DFT results

When rhombohedral WPd2Au (space group R-3m, No. 166) is calculated with r2SCAN, the ⟨q_Bader⟩(W) is 0.60 e, the ⟨q_Bader⟩(Pd) is -0.24 e and the ⟨q_Bader⟩(Au) is -0.13 e.

When tetragonal CH3NdO7S (space group P4_1, No. 76) is calculated with r2SCAN+rVV10, the ⟨q_Bader⟩(Nd) is 2.39 e, the ⟨q_Bader⟩(H) is 0.46 e, the ⟨q_Bader⟩(C) is 1.69 e, the ⟨q_Bader⟩(S) is 4.12 e and the ⟨q_Bader⟩(O) is -1.37 e.

When trigonal CsYCdCl6 (space group P312, No. 149) is calculated with r2SCAN+rVV10, the ⟨q_Bader⟩(Cs) is 0.90 e, the ⟨q_Bader⟩(Y) is 2.19 e, the ⟨q_Bader⟩(Cd) is 1.24 e and the ⟨q_Bader⟩(Cl) is -0.72 e.

We ran r2SCAN on orthorhombic Pb2CuPaS5 (space group Cmc2_1, No. 36) and found that its ⟨q_Bader⟩(Pb) is 1.12 e, its ⟨q_Bader⟩(Cu) is 0.52 e, its ⟨q_Bader⟩(Pa) is 2.30 e and its ⟨q_Bader⟩(S) is -1.01 e.

When rhombohedral Hf2V3Ga (space group R-3m, No. 166) is calculated with r2SCAN, the ⟨q_Bader⟩(Hf) is 0.98 e, the ⟨q_Bader⟩(V) is -0.19 e and the ⟨q_Bader⟩(Ga) is -1.38 e.

We ran r2SCAN on orthorhombic palladium disulfide (space group Pnnm, No. 58) and found that its ⟨q_Bader⟩(Pd) is 0.40 e and its ⟨q_Bader⟩(S) is -0.20 e.

We ran r2SCAN on α-calcium borohydride (space group Fddd, No. 70) and found that its ⟨q_Bader⟩(Ca) is 1.61 e, its ⟨q_Bader⟩(B) is 1.80 e and its ⟨q_Bader⟩(H) is -0.65 e.

When orthorhombic La2Zn5Al3 (space group Ibam, No. 72) is calculated with r2SCAN, the ⟨q_Bader⟩(La) is 1.43 e, the ⟨q_Bader⟩(Zn) is -0.91 e and the ⟨q_Bader⟩(Al) is 0.56 e.